Relaxed structures from a DFT study of Mo substituting for W at the coincidence interface of tetragonal WSi2(110) with Ti-terminated TiN(111)

They can include metastable forms and reference structures, such as a clean host or a free molecule. Learned potentials proposed many of the starting structures, and made any amorphous part.

A periodic cell (MoN27Si48Ti36W23), relaxed in r2SCAN with the first 30 atoms held:
135
Lattice="9.0291 0 0 4.4596 7.8509 0 1.1133 0.648 23.2139" pbc="T T T"
N 1.393 0.815 18.825
N 4.409 0.815 18.827
N 7.416 0.819 18.832
N 2.883 3.438 18.827
N 5.902 3.44 18.822
N 8.902 3.415 18.766
N 4.371 6.05 18.832
N 7.362 6.061 18.766
N 10.405 6.061 18.758
Ti 8.887 5.177 19.726
Ti 10.403 2.574 19.937
Ti 7.372 7.781 19.937
Ti 4.415 2.574 20.029
Ti 7.415 2.587 19.98
Ti 5.908 5.177 19.98
Ti 11.872 5.18 19.973
Ti 10.364 7.771 19.973
Ti 13.375 7.789 20.056
Si 8.938 2.495 22.19
Si 11.162 3.832 22.215
Si 6.611 3.853 22.22
Si 6.58 6.546 22.19
Si 11.195 6.52 22.194
Si 8.841 7.819 22.215
W 6.651 1.257 22.339
W 4.374 5.169 22.339
W 8.888 5.178 22.281
W 2.152 1.257 22.361
Si 4.374 2.55 22.499
Si 13.404 7.806 22.52
Si 6.667 1.261 1.337
W 8.914 2.57 1.345
Si 6.659 3.88 1.297
Si 11.164 3.877 1.338
Si 4.386 5.18 1.338
Si 8.891 5.179 1.293
W 6.634 6.488 1.345
Si 8.881 7.798 1.338
Si 2.139 1.249 1.395
W 4.417 2.575 1.373
W 11.132 6.484 1.375
Si 13.414 7.812 1.402
W 1.032 0.604 3.636
W 5.545 0.602 3.626
Si 3.294 1.921 3.638
Si 7.8 1.924 3.619
Si 5.522 3.218 3.634
Si 10.027 3.219 3.616
W 3.259 4.53 3.626
W 7.773 4.528 3.619
Si 5.522 5.837 3.619
Si 10.021 5.836 3.627
Si 7.748 7.134 3.616
Si 12.259 7.139 3.629
Si 2.156 1.258 5.897
Si 6.654 1.257 5.904
W 4.403 2.566 5.902
W 8.917 2.565 5.895
Si 6.653 3.876 5.89
Si 11.178 3.875 5.906
Si 4.377 5.17 5.904
Si 8.881 5.173 5.884
W 6.631 6.492 5.895
W 11.144 6.49 5.886
Si 8.887 7.811 5.906
Si 13.407 7.807 5.892
W 1.045 0.612 8.147
W 7.758 4.518 8.149
Si 10.037 5.845 8.125
Si 12.25 7.133 8.118
W 5.542 0.607 8.178
Si 3.287 1.916 8.236
Si 7.789 1.915 8.184
Si 5.515 3.213 8.231
Si 10.043 3.217 8.184
W 3.262 4.523 8.177
Si 5.509 5.832 8.184
Si 7.754 7.148 8.183
Si 8.916 5.193 10.233
Si 13.373 7.787 10.212
W 8.915 2.573 10.393
W 6.638 6.486 10.393
W 11.137 6.485 10.37
Si 2.088 1.219 10.547
Si 6.712 1.194 10.546
Mo 4.402 2.564 10.458
Si 6.68 3.891 10.518
Si 11.157 3.912 10.521
Si 4.35 5.25 10.546
Si 8.909 7.773 10.521
Ti 8.873 5.17 12.7
Ti 13.403 7.807 12.673
Ti 7.379 2.567 12.752
Ti 10.446 2.564 12.76
Ti 5.873 5.156 12.752
Ti 11.916 5.169 12.794
Ti 7.385 7.824 12.759
Ti 10.375 7.816 12.794
Ti 4.4 2.567 12.989
N 8.918 1.694 13.899
N 7.387 4.304 13.909
N 10.406 4.307 13.906
N 5.873 6.925 13.9
N 8.88 6.928 13.906
N 11.896 6.929 13.907
N 2.885 1.684 13.971
N 5.924 1.685 13.964
N 4.387 4.327 13.964
Ti 1.405 0.822 15.117
Ti 7.415 0.819 15.126
Ti 8.906 3.44 15.071
Ti 4.369 6.05 15.126
Ti 10.384 6.049 15.083
Ti 7.387 6.053 15.071
Ti 4.404 0.802 15.158
Ti 2.868 3.44 15.158
Ti 5.913 3.447 15.158
N 8.889 5.178 16.325
N 7.414 2.549 16.365
N 10.407 2.548 16.365
N 4.4 2.566 16.405
N 5.874 5.194 16.365
N 11.912 5.196 16.366
N 7.352 7.798 16.365
N 10.396 7.798 16.365
N 13.389 7.797 16.365
Ti 2.905 1.695 17.648
Ti 8.92 1.695 17.605
Ti 7.374 4.296 17.57
Ti 10.422 4.302 17.57
Ti 5.874 6.926 17.605
Ti 8.884 6.945 17.571
Ti 11.884 6.921 17.614
Ti 5.902 1.691 17.661
Ti 4.382 4.304 17.661

A periodic cell (MoN27Si48Ti36W23), relaxed in r2SCAN with the first 30 atoms held:
135
Lattice="9.0291 0 0 4.4596 7.8509 0 1.1133 0.648 23.2139" pbc="T T T"
N 1.393 0.815 18.825
N 4.409 0.815 18.827
N 7.416 0.819 18.832
N 2.883 3.438 18.827
N 5.902 3.44 18.822
N 8.902 3.415 18.766
N 4.371 6.05 18.832
N 7.362 6.061 18.766
N 10.405 6.061 18.758
Ti 8.887 5.177 19.726
Ti 10.403 2.574 19.937
Ti 7.372 7.781 19.937
Ti 4.415 2.574 20.029
Ti 7.415 2.587 19.98
Ti 5.908 5.177 19.98
Ti 11.872 5.18 19.973
Ti 10.364 7.771 19.973
Ti 13.375 7.789 20.056
Si 8.938 2.495 22.19
Si 11.162 3.832 22.215
Si 6.611 3.853 22.22
Si 6.58 6.546 22.19
Si 11.195 6.52 22.194
Si 8.841 7.819 22.215
W 6.651 1.257 22.339
W 4.374 5.169 22.339
W 8.888 5.178 22.281
W 2.152 1.257 22.361
Si 4.374 2.55 22.499
Si 13.404 7.806 22.52
Si 6.667 1.262 1.337
W 8.914 2.57 1.343
Si 6.659 3.88 1.296
Si 11.164 3.877 1.337
Si 4.386 5.181 1.337
Si 8.891 5.179 1.292
W 6.634 6.488 1.343
Si 8.881 7.799 1.338
Si 2.139 1.25 1.395
W 4.417 2.575 1.372
W 11.132 6.484 1.374
Si 13.414 7.812 1.402
W 1.032 0.605 3.633
W 5.545 0.603 3.624
Si 3.293 1.922 3.638
Si 7.8 1.925 3.617
Si 5.522 3.219 3.632
Si 10.027 3.22 3.615
W 3.259 4.53 3.624
W 7.773 4.529 3.617
Si 5.522 5.839 3.617
Si 10.021 5.837 3.625
Si 7.748 7.135 3.615
Si 12.259 7.14 3.629
Si 2.154 1.258 5.897
Si 6.655 1.257 5.902
W 4.403 2.568 5.901
W 8.917 2.566 5.893
Si 6.654 3.877 5.887
Si 11.179 3.876 5.903
Si 4.376 5.172 5.901
Si 8.882 5.174 5.882
W 6.631 6.493 5.893
W 11.145 6.491 5.883
Si 8.887 7.813 5.903
Si 13.408 7.809 5.894
Mo 1.043 0.612 8.142
W 7.76 4.521 8.145
Si 10.036 5.846 8.122
Si 12.25 7.134 8.116
W 5.542 0.608 8.174
Si 3.283 1.916 8.226
Si 7.793 1.914 8.182
Si 5.518 3.216 8.221
Si 10.041 3.216 8.18
W 3.262 4.526 8.174
Si 5.509 5.838 8.181
Si 7.752 7.15 8.179
Si 8.916 5.195 10.23
Si 13.379 7.792 10.201
W 4.403 2.567 10.448
W 8.917 2.575 10.392
W 6.638 6.489 10.391
W 11.137 6.487 10.367
Si 2.093 1.223 10.54
Si 6.712 1.196 10.544
Si 6.678 3.892 10.509
Si 11.158 3.912 10.518
Si 4.351 5.252 10.543
Si 8.908 7.778 10.518
Ti 8.873 5.17 12.699
Ti 13.402 7.806 12.67
Ti 7.38 2.567 12.752
Ti 10.444 2.564 12.762
Ti 5.872 5.157 12.752
Ti 11.915 5.172 12.795
Ti 7.384 7.823 12.762
Ti 10.376 7.814 12.795
Ti 4.4 2.567 13.004
N 8.917 1.693 13.899
N 7.386 4.304 13.909
N 10.406 4.307 13.907
N 5.872 6.925 13.899
N 8.88 6.928 13.906
N 11.896 6.929 13.907
N 2.882 1.683 13.974
N 5.926 1.683 13.966
N 4.386 4.329 13.966
Ti 1.404 0.822 15.118
Ti 7.415 0.819 15.126
Ti 8.906 3.441 15.07
Ti 4.369 6.05 15.127
Ti 10.382 6.048 15.083
Ti 7.387 6.052 15.07
Ti 4.404 0.8 15.161
Ti 2.867 3.442 15.162
Ti 5.914 3.448 15.161
N 8.888 5.178 16.325
N 7.414 2.549 16.366
N 10.406 2.548 16.366
N 4.4 2.566 16.406
N 5.874 5.195 16.366
N 11.912 5.196 16.366
N 7.351 7.797 16.366
N 10.397 7.797 16.366
N 13.388 7.797 16.366
Ti 2.905 1.695 17.649
Ti 8.92 1.695 17.605
Ti 7.374 4.296 17.57
Ti 10.422 4.303 17.57
Ti 5.873 6.925 17.605
Ti 8.884 6.945 17.571
Ti 11.884 6.922 17.614
Ti 5.902 1.691 17.662
Ti 4.382 4.304 17.662

A periodic cell (MoN27Si48Ti36W23), relaxed in r2SCAN with the first 30 atoms held:
135
Lattice="9.0291 0 0 4.4596 7.8509 0 1.1133 0.648 23.2139" pbc="T T T"
N 1.393 0.815 18.825
N 4.409 0.815 18.827
N 7.416 0.819 18.832
N 2.883 3.438 18.827
N 5.902 3.44 18.822
N 8.902 3.415 18.766
N 4.371 6.05 18.832
N 7.362 6.061 18.766
N 10.405 6.061 18.758
Ti 8.887 5.177 19.726
Ti 10.403 2.574 19.937
Ti 7.372 7.781 19.937
Ti 4.415 2.574 20.029
Ti 7.415 2.587 19.98
Ti 5.908 5.177 19.98
Ti 11.872 5.18 19.973
Ti 10.364 7.771 19.973
Ti 13.375 7.789 20.056
Si 8.938 2.495 22.19
Si 11.162 3.832 22.215
Si 6.611 3.853 22.22
Si 6.58 6.546 22.19
Si 11.195 6.52 22.194
Si 8.841 7.819 22.215
W 6.651 1.257 22.339
W 4.374 5.169 22.339
W 8.888 5.178 22.281
W 2.152 1.257 22.361
Si 4.374 2.55 22.499
Si 13.404 7.806 22.52
Si 6.667 1.261 1.337
W 8.915 2.569 1.343
Si 6.659 3.88 1.297
Si 11.164 3.877 1.337
Si 4.386 5.18 1.337
Si 8.891 5.179 1.292
W 6.634 6.488 1.343
Si 8.881 7.798 1.338
Si 2.139 1.249 1.395
W 4.417 2.575 1.372
W 11.132 6.484 1.374
Si 13.414 7.812 1.401
W 1.032 0.604 3.634
W 5.545 0.602 3.624
Si 3.294 1.921 3.636
Si 7.8 1.924 3.617
Si 5.523 3.218 3.633
Si 10.027 3.219 3.615
W 3.259 4.529 3.624
W 7.773 4.528 3.615
Si 5.522 5.837 3.617
Si 10.02 5.836 3.626
Si 7.748 7.134 3.615
Si 12.259 7.139 3.628
Si 2.155 1.258 5.894
Si 6.654 1.257 5.901
W 4.404 2.566 5.901
W 8.917 2.565 5.893
Si 6.655 3.877 5.889
Si 11.178 3.876 5.904
Si 4.377 5.169 5.901
Si 8.88 5.172 5.885
W 6.632 6.491 5.893
W 11.144 6.49 5.883
Si 8.888 7.81 5.904
Si 13.406 7.806 5.891
W 1.044 0.61 8.143
Mo 7.76 4.52 8.144
Si 10.037 5.845 8.122
Si 12.251 7.133 8.116
W 5.542 0.606 8.174
Si 3.284 1.915 8.226
Si 7.79 1.917 8.18
Si 5.519 3.215 8.222
Si 10.039 3.219 8.181
W 3.262 4.524 8.174
Si 5.512 5.831 8.18
Si 7.755 7.143 8.181
Si 8.911 5.189 10.222
Si 13.374 7.787 10.21
W 4.401 2.563 10.448
W 8.914 2.573 10.391
W 6.638 6.484 10.391
W 11.136 6.484 10.368
Si 2.094 1.222 10.537
Si 6.71 1.196 10.543
Si 6.679 3.89 10.511
Si 11.156 3.911 10.518
Si 4.351 5.246 10.543
Si 8.908 7.772 10.518
Ti 8.875 5.171 12.697
Ti 13.403 7.806 12.673
Ti 7.381 2.567 12.754
Ti 10.445 2.564 12.76
Ti 5.873 5.158 12.754
Ti 11.915 5.171 12.795
Ti 7.385 7.823 12.76
Ti 10.376 7.814 12.795
Ti 4.401 2.568 13.004
N 8.918 1.694 13.899
N 7.387 4.304 13.909
N 10.406 4.307 13.906
N 5.873 6.925 13.899
N 8.88 6.928 13.906
N 11.896 6.929 13.907
N 2.884 1.683 13.973
N 5.926 1.684 13.966
N 4.387 4.33 13.966
Ti 1.404 0.823 15.117
Ti 7.415 0.819 15.127
Ti 8.907 3.441 15.07
Ti 4.369 6.05 15.127
Ti 10.383 6.049 15.082
Ti 7.388 6.053 15.07
Ti 4.404 0.8 15.161
Ti 2.867 3.442 15.162
Ti 5.914 3.448 15.161
N 8.889 5.178 16.326
N 7.415 2.549 16.366
N 10.407 2.548 16.365
N 4.4 2.566 16.406
N 5.874 5.195 16.366
N 11.911 5.196 16.366
N 7.352 7.797 16.365
N 10.397 7.798 16.366
N 13.389 7.798 16.366
Ti 2.905 1.695 17.649
Ti 8.92 1.695 17.605
Ti 7.374 4.296 17.571
Ti 10.422 4.303 17.57
Ti 5.874 6.926 17.605
Ti 8.884 6.945 17.571
Ti 11.884 6.921 17.614
Ti 5.902 1.691 17.662
Ti 4.382 4.304 17.662

A periodic cell (MoN27Si48Ti36W23), relaxed in r2SCAN with the first 30 atoms held:
135
Lattice="9.0291 0 0 4.4596 7.8509 0 1.1133 0.648 23.2139" pbc="T T T"
N 1.393 0.815 18.825
N 4.409 0.815 18.827
N 7.416 0.819 18.832
N 2.883 3.438 18.827
N 5.902 3.44 18.822
N 8.902 3.415 18.766
N 4.371 6.05 18.832
N 7.362 6.061 18.766
N 10.405 6.061 18.758
Ti 8.887 5.177 19.726
Ti 10.403 2.574 19.937
Ti 7.372 7.781 19.937
Ti 4.415 2.574 20.029
Ti 7.415 2.587 19.98
Ti 5.908 5.177 19.98
Ti 11.872 5.18 19.973
Ti 10.364 7.771 19.973
Ti 13.375 7.789 20.056
Si 8.938 2.495 22.19
Si 11.162 3.832 22.215
Si 6.611 3.853 22.22
Si 6.58 6.546 22.19
Si 11.195 6.52 22.194
Si 8.841 7.819 22.215
W 6.651 1.257 22.339
W 4.374 5.169 22.339
W 8.888 5.178 22.281
W 2.152 1.257 22.361
Si 4.374 2.55 22.499
Si 13.404 7.806 22.52
Si 6.667 1.26 1.337
W 8.915 2.569 1.343
Si 6.659 3.879 1.296
Si 11.164 3.876 1.337
Si 4.386 5.179 1.337
Si 8.892 5.178 1.292
W 6.634 6.488 1.343
Si 8.882 7.798 1.338
Si 2.14 1.249 1.395
W 4.417 2.575 1.372
W 11.133 6.483 1.374
Si 13.415 7.811 1.401
W 1.032 0.603 3.634
W 5.545 0.601 3.623
Si 3.295 1.92 3.636
Si 7.8 1.922 3.618
Si 5.523 3.216 3.632
Si 10.027 3.217 3.615
W 3.26 4.528 3.624
W 7.773 4.527 3.616
Si 5.522 5.836 3.617
Si 10.021 5.835 3.625
Si 7.749 7.133 3.616
Si 12.259 7.138 3.628
Si 2.157 1.255 5.893
Si 6.654 1.254 5.904
W 4.404 2.564 5.901
W 8.918 2.563 5.893
Si 6.655 3.874 5.886
Si 11.179 3.874 5.904
Si 4.377 5.168 5.902
Si 8.882 5.172 5.882
W 6.632 6.49 5.893
W 11.145 6.489 5.883
Si 8.89 7.81 5.907
Si 13.406 7.805 5.89
W 1.045 0.609 8.143
W 7.76 4.517 8.145
Si 10.037 5.846 8.122
Si 12.248 7.133 8.115
Mo 5.544 0.603 8.171
Si 3.288 1.911 8.226
Si 7.79 1.912 8.181
Si 5.518 3.209 8.221
Si 10.043 3.216 8.18
W 3.263 4.522 8.174
Si 5.509 5.831 8.181
Si 7.756 7.145 8.18
Si 8.917 5.192 10.23
Si 13.374 7.785 10.209
W 4.404 2.56 10.449
W 8.916 2.571 10.391
W 6.639 6.484 10.391
W 11.138 6.484 10.369
Si 2.095 1.221 10.539
Si 6.711 1.194 10.544
Si 6.678 3.888 10.511
Si 11.159 3.909 10.517
Si 4.352 5.245 10.542
Si 8.909 7.773 10.517
Ti 8.873 5.173 12.698
Ti 13.401 7.808 12.672
Ti 7.38 2.567 12.753
Ti 10.445 2.564 12.761
Ti 5.873 5.158 12.753
Ti 11.915 5.172 12.795
Ti 7.384 7.824 12.761
Ti 10.375 7.817 12.795
Ti 4.399 2.569 13.004
N 8.917 1.695 13.899
N 7.386 4.305 13.909
N 10.405 4.308 13.906
N 5.872 6.926 13.899
N 8.879 6.93 13.907
N 11.895 6.93 13.907
N 2.882 1.684 13.973
N 5.925 1.685 13.967
N 4.386 4.331 13.967
Ti 1.404 0.824 15.118
Ti 7.415 0.82 15.127
Ti 8.906 3.442 15.07
Ti 10.383 6.05 15.083
Ti 4.369 6.051 15.127
Ti 7.387 6.053 15.071
Ti 4.404 0.801 15.161
Ti 2.866 3.443 15.162
Ti 5.914 3.449 15.161
N 8.888 5.179 16.325
N 7.415 2.55 16.366
N 10.406 2.548 16.365
N 4.4 2.567 16.406
N 5.874 5.196 16.366
N 11.911 5.197 16.366
N 7.351 7.798 16.366
N 10.397 7.798 16.366
N 13.388 7.798 16.366
Ti 2.905 1.696 17.649
Ti 8.92 1.695 17.605
Ti 7.374 4.297 17.571
Ti 10.422 4.303 17.57
Ti 5.873 6.926 17.605
Ti 8.884 6.945 17.571
Ti 11.884 6.922 17.615
Ti 5.902 1.691 17.662
Ti 4.382 4.304 17.662

A periodic cell (MoN27Si48Ti36W23), relaxed in r2SCAN with the first 30 atoms held:
135
Lattice="9.0291 0 0 4.4596 7.8509 0 1.1133 0.648 23.2139" pbc="T T T"
N 1.393 0.815 18.825
N 4.409 0.815 18.827
N 7.416 0.819 18.832
N 2.883 3.438 18.827
N 5.902 3.44 18.822
N 8.902 3.415 18.766
N 4.371 6.05 18.832
N 7.362 6.061 18.766
N 10.405 6.061 18.758
Ti 8.887 5.177 19.726
Ti 10.403 2.574 19.937
Ti 7.372 7.781 19.937
Ti 4.415 2.574 20.029
Ti 7.415 2.587 19.98
Ti 5.908 5.177 19.98
Ti 11.872 5.18 19.973
Ti 10.364 7.771 19.973
Ti 13.375 7.789 20.056
Si 8.938 2.495 22.19
Si 11.162 3.832 22.215
Si 6.611 3.853 22.22
Si 6.58 6.546 22.19
Si 11.195 6.52 22.194
Si 8.841 7.819 22.215
W 6.651 1.257 22.339
W 4.374 5.169 22.339
W 8.888 5.178 22.281
W 2.152 1.257 22.361
Si 4.374 2.55 22.499
Si 13.404 7.806 22.52
Si 6.668 1.26 1.337
W 8.916 2.568 1.344
Si 6.66 3.878 1.296
Si 11.165 3.875 1.338
Si 4.387 5.179 1.337
Si 8.893 5.178 1.292
W 6.635 6.487 1.343
Si 8.883 7.797 1.338
Si 2.141 1.248 1.395
W 4.418 2.573 1.372
W 11.134 6.482 1.374
Si 13.416 7.81 1.401
W 1.034 0.601 3.635
W 5.548 0.6 3.624
Si 3.297 1.918 3.637
Si 7.803 1.921 3.617
Si 5.525 3.215 3.632
Si 10.03 3.216 3.615
W 3.262 4.526 3.624
W 7.776 4.525 3.617
Si 5.525 5.835 3.617
Si 10.024 5.833 3.625
Si 7.751 7.131 3.615
Si 12.262 7.136 3.628
Si 2.159 1.253 5.894
Si 6.659 1.252 5.902
W 4.407 2.562 5.901
W 8.921 2.561 5.893
Si 6.658 3.872 5.887
Si 11.182 3.871 5.904
Si 4.38 5.166 5.902
Si 8.887 5.169 5.883
W 6.635 6.487 5.893
W 11.148 6.486 5.883
Si 8.892 7.806 5.904
Si 13.41 7.802 5.892
W 1.048 0.606 8.144
W 7.764 4.515 8.146
Si 10.043 5.841 8.125
Si 12.254 7.127 8.119
W 5.546 0.602 8.174
Si 3.29 1.911 8.228
Si 7.795 1.908 8.182
Si 5.522 3.209 8.223
Si 10.046 3.214 8.182
W 3.267 4.518 8.174
Si 5.513 5.829 8.182
Si 7.76 7.142 8.181
Si 8.922 5.189 10.231
Si 13.378 7.783 10.211
W 4.407 2.559 10.45
W 8.919 2.569 10.391
W 6.642 6.482 10.391
Mo 11.142 6.481 10.359
Si 2.099 1.219 10.539
Si 6.715 1.187 10.544
Si 6.681 3.886 10.511
Si 11.162 3.91 10.519
Si 4.351 5.245 10.543
Si 8.916 7.767 10.518
Ti 8.877 5.17 12.697
Ti 13.403 7.805 12.671
Ti 7.382 2.566 12.752
Ti 10.447 2.562 12.76
Ti 5.876 5.156 12.752
Ti 11.918 5.165 12.8
Ti 7.387 7.822 12.759
Ti 10.373 7.818 12.799
Ti 4.4 2.566 13.005
N 8.918 1.693 13.899
N 7.388 4.303 13.908
N 10.406 4.305 13.907
N 5.874 6.924 13.899
N 8.88 6.927 13.907
N 11.896 6.928 13.902
N 2.883 1.681 13.974
N 5.927 1.683 13.966
N 4.387 4.329 13.966
Ti 1.404 0.821 15.117
Ti 7.416 0.816 15.126
Ti 8.907 3.44 15.069
Ti 4.368 6.049 15.126
Ti 10.384 6.048 15.083
Ti 7.388 6.051 15.069
Ti 4.404 0.799 15.162
Ti 2.867 3.439 15.163
Ti 5.914 3.446 15.161
N 8.889 5.178 16.326
N 7.415 2.548 16.365
N 10.406 2.547 16.366
N 4.4 2.565 16.407
N 5.875 5.194 16.366
N 11.912 5.196 16.366
N 7.351 7.796 16.366
N 10.397 7.797 16.366
N 13.389 7.797 16.366
Ti 2.905 1.695 17.649
Ti 8.92 1.694 17.605
Ti 7.374 4.296 17.571
Ti 10.422 4.302 17.57
Ti 5.874 6.925 17.605
Ti 8.884 6.944 17.571
Ti 11.884 6.921 17.615
Ti 5.902 1.691 17.661
Ti 4.382 4.303 17.661

A periodic cell (MoN27Si48Ti36W23), relaxed in r2SCAN with the first 30 atoms held:
135
Lattice="9.0291 0 0 4.4596 7.8509 0 1.1133 0.648 23.2139" pbc="T T T"
N 1.393 0.815 18.825
N 4.409 0.815 18.827
N 7.416 0.819 18.832
N 2.883 3.438 18.827
N 5.902 3.44 18.822
N 8.902 3.415 18.766
N 4.371 6.05 18.832
N 7.362 6.061 18.766
N 10.405 6.061 18.758
Ti 8.887 5.177 19.726
Ti 10.403 2.574 19.937
Ti 7.372 7.781 19.937
Ti 4.415 2.574 20.029
Ti 7.415 2.587 19.98
Ti 5.908 5.177 19.98
Ti 11.872 5.18 19.973
Ti 10.364 7.771 19.973
Ti 13.375 7.789 20.056
Si 8.938 2.495 22.19
Si 11.162 3.832 22.215
Si 6.611 3.853 22.22
Si 6.58 6.546 22.19
Si 11.195 6.52 22.194
Si 8.841 7.819 22.215
W 6.651 1.257 22.339
W 4.374 5.169 22.339
W 8.888 5.178 22.281
W 2.152 1.257 22.361
Si 4.374 2.55 22.499
Si 13.404 7.806 22.52
Si 6.666 1.262 1.337
W 8.914 2.571 1.344
Si 6.658 3.881 1.296
Si 11.163 3.878 1.338
Si 4.385 5.181 1.337
Si 8.891 5.18 1.292
W 6.633 6.489 1.344
Si 8.881 7.8 1.338
Si 2.139 1.25 1.395
W 4.416 2.576 1.372
W 11.132 6.485 1.374
Si 13.414 7.813 1.401
W 1.03 0.607 3.634
W 5.543 0.605 3.624
Si 3.293 1.924 3.636
Si 7.798 1.926 3.617
Si 5.521 3.22 3.632
Si 10.026 3.221 3.615
W 3.258 4.532 3.625
W 7.772 4.53 3.617
Si 5.521 5.84 3.617
Si 10.02 5.839 3.625
Si 7.747 7.137 3.615
Si 12.258 7.141 3.628
Si 2.154 1.261 5.893
Si 6.652 1.26 5.901
W 4.402 2.57 5.901
W 8.915 2.569 5.893
Si 6.652 3.88 5.886
Si 11.177 3.879 5.904
Si 4.375 5.174 5.903
Si 8.88 5.177 5.882
W 6.63 6.495 5.892
W 11.143 6.494 5.883
Si 8.885 7.814 5.905
Si 13.404 7.81 5.89
W 1.041 0.616 8.141
W 7.758 4.523 8.143
Si 10.034 5.85 8.123
Si 12.248 7.138 8.117
W 5.539 0.61 8.177
Si 3.282 1.919 8.228
Si 7.788 1.918 8.182
Si 5.516 3.22 8.223
Si 10.039 3.222 8.182
W 3.261 4.53 8.177
Si 5.509 5.839 8.184
Si 7.751 7.15 8.183
Si 8.91 5.199 10.231
Si 13.375 7.79 10.21
W 4.399 2.569 10.449
W 8.913 2.577 10.392
Mo 6.635 6.49 10.383
W 11.135 6.489 10.369
Si 2.091 1.221 10.538
Si 6.708 1.2 10.544
Si 6.676 3.899 10.51
Si 11.155 3.915 10.519
Si 4.351 5.252 10.544
Si 8.903 7.779 10.519
Ti 8.874 5.171 12.699
Ti 13.401 7.809 12.672
Ti 7.379 2.569 12.752
Ti 10.444 2.566 12.76
Ti 5.87 5.156 12.757
Ti 11.913 5.173 12.795
Ti 7.387 7.828 12.764
Ti 10.375 7.816 12.795
Ti 4.401 2.568 13.005
N 8.918 1.695 13.899
N 7.386 4.305 13.91
N 10.405 4.307 13.907
N 5.873 6.926 13.894
N 8.88 6.929 13.907
N 11.895 6.93 13.907
N 2.883 1.683 13.973
N 5.926 1.684 13.967
N 4.387 4.331 13.966
Ti 1.404 0.821 15.117
Ti 7.416 0.819 15.126
Ti 8.906 3.442 15.07
Ti 10.383 6.05 15.083
Ti 4.37 6.051 15.126
Ti 7.387 6.054 15.07
Ti 4.405 0.801 15.163
Ti 2.868 3.442 15.162
Ti 5.914 3.448 15.162
N 8.889 5.179 16.326
N 7.415 2.55 16.366
N 10.406 2.548 16.365
N 4.4 2.566 16.407
N 5.874 5.196 16.366
N 11.911 5.196 16.366
N 7.351 7.798 16.365
N 10.397 7.798 16.367
N 13.389 7.798 16.366
Ti 2.905 1.695 17.649
Ti 8.92 1.695 17.605
Ti 7.374 4.297 17.57
Ti 10.422 4.303 17.571
Ti 5.873 6.926 17.605
Ti 8.884 6.945 17.571
Ti 11.884 6.921 17.614
Ti 5.902 1.691 17.662
Ti 4.382 4.304 17.661

A slab (MoN27Si48Ti36W23, net moment 5.3 μB), relaxed in r2SCAN with the first 30 atoms held:
135
Lattice="9.0291 0 0 4.4596 7.8509 0 0 0 33.88" pbc="T T F"
N 1.391 0.818 12.52
N 4.408 0.818 12.522
N 7.414 0.821 12.527
N 2.881 3.44 12.522
N 5.901 3.442 12.517
N 8.901 3.417 12.461
N 4.369 6.053 12.527
N 7.361 6.063 12.461
N 10.404 6.063 12.454
Ti 8.886 5.18 13.422
Ti 10.402 2.576 13.632
Ti 7.371 7.783 13.632
Ti 4.413 2.576 13.725
Ti 7.414 2.59 13.675
Ti 5.907 5.179 13.675
Ti 11.871 5.183 13.668
Ti 10.363 7.774 13.668
Ti 13.374 7.792 13.751
Si 8.937 2.497 15.885
Si 11.16 3.834 15.91
Si 6.61 3.855 15.916
Si 6.579 6.549 15.885
Si 11.193 6.523 15.89
Si 8.839 7.822 15.91
W 6.65 1.259 16.034
W 4.373 5.172 16.034
W 8.887 5.18 15.976
W 2.151 1.26 16.056
Si 4.372 2.553 16.194
Si 13.402 7.808 16.215
Ti 4.404 2.571 6.504
Ti 7.401 2.569 6.503
Ti 10.422 2.562 6.503
Ti 5.883 5.178 6.503
Ti 8.9 5.188 6.504
Ti 11.904 5.186 6.503
Ti 7.369 7.808 6.503
Ti 10.382 7.801 6.503
Ti 13.395 7.804 6.501
N 2.901 1.696 7.611
N 5.909 1.693 7.612
N 8.916 1.693 7.608
N 4.384 4.313 7.612
N 7.395 4.312 7.606
N 10.406 4.309 7.604
N 5.869 6.928 7.608
N 8.88 6.932 7.604
N 11.896 6.932 7.609
Ti 1.398 0.821 8.82
Ti 4.408 0.823 8.82
Ti 7.418 0.822 8.826
Ti 2.886 3.438 8.82
Ti 5.894 3.438 8.82
Ti 8.904 3.436 8.802
Ti 4.372 6.056 8.826
Ti 7.379 6.057 8.802
Ti 10.393 6.057 8.802
N 8.891 5.183 10.043
N 4.398 2.567 10.084
N 7.404 2.555 10.064
N 10.416 2.556 10.064
N 5.872 5.187 10.064
N 11.913 5.187 10.065
N 7.36 7.807 10.064
N 10.388 7.808 10.065
N 13.386 7.799 10.071
Ti 2.906 1.699 11.334
Ti 5.899 1.695 11.348
Ti 8.918 1.697 11.312
Ti 4.381 4.303 11.348
Ti 7.373 4.299 11.268
Ti 10.421 4.304 11.269
Ti 5.874 6.928 11.312
Ti 8.883 6.947 11.27
Ti 11.88 6.923 11.316
Si 5.532 0.597 18.246
Si 7.78 1.913 18.245
W 10.026 3.22 18.25
Si 3.245 4.527 18.246
Si 7.77 4.53 18.207
Si 5.499 5.832 18.246
Si 10.005 5.831 18.203
W 7.745 7.139 18.25
Si 1.035 0.61 18.313
Si 3.252 1.9 18.305
W 5.529 3.226 18.28
W 12.244 7.134 18.283
W 2.142 1.255 20.544
W 6.656 1.254 20.53
Si 4.401 2.569 20.546
Si 8.909 2.573 20.526
Si 6.639 3.872 20.541
Si 11.141 3.872 20.524
W 4.372 5.18 20.53
W 8.886 5.18 20.524
Si 6.631 6.487 20.526
Si 11.132 6.487 20.542
Si 8.863 7.787 20.524
Si 13.372 7.791 20.544
Si 1.02 0.602 22.811
Si 5.536 0.602 22.804
Si 3.265 1.908 22.816
Si 7.776 1.907 22.805
W 5.516 3.218 22.795
W 10.029 3.216 22.793
Si 3.252 4.528 22.804
Si 7.768 4.529 22.807
Si 5.492 5.831 22.805
Si 10.003 5.83 22.803
W 7.743 7.143 22.793
W 12.256 7.141 22.794
W 2.142 1.255 25.049
W 6.655 1.256 25.042
W 4.372 5.178 25.042
W 8.886 5.179 25.047
Si 4.401 2.569 25.106
Si 8.912 2.567 25.091
Si 6.628 3.866 25.105
Si 11.145 3.867 25.092
Si 6.627 6.492 25.091
Si 11.142 6.492 25.094
Si 8.861 7.792 25.092
Si 13.373 7.791 25.095
Mo 5.514 3.217 27.236
W 10.028 3.217 27.222
W 7.744 7.142 27.222
W 12.258 7.142 27.224
Si 1.053 0.621 27.385
Si 5.57 0.615 27.365
Si 3.228 1.887 27.374
Si 7.748 1.884 27.364
Si 7.8 4.548 27.373
Si 3.279 4.55 27.365
Si 5.458 5.819 27.364
Si 9.975 5.813 27.384
